First-principles data

- amorphous InGaZnO4, O atom (neighbours Ga at 1.83 Å (which has 4 O), In at 2.07 Å (6 O), In at 2.13 Å (6 O)), defect-free, quenched sample 8, rearranged to a lower form, 1 eV broadening, energy scale calibrated to ZnO's measured peak: LAK with a full core hole on r2SCAN geometries (remark: such values missed their lab check; a learned potential made the glass) O K-edge absorption threshold (taken at a cross-section of 0.25 Mb) 531.65 eV, intensity-weighted mean energy of the O K-edge absorption (528–548 eV) 538.56 eV, E_peak (O K-edge XAS, peak 1 of 3) 532.9 eV, absorption peak position E_peak at the O K edge (peak 2 of 3) 534.9 eV, photon energy at the 3rd of 3 O K-edge absorption maxima 538.6 eV